PET-OMat-S (machine-learned potential) run on CVMo (space group P3m1, trigonal) finished: mean atomic volume = 12 Å³/atom
r²SCAN+rVV10 run on Na2RuBr6 (space group R-3, rhombohedral) finished: mean atomic volume = 27 Å³/atom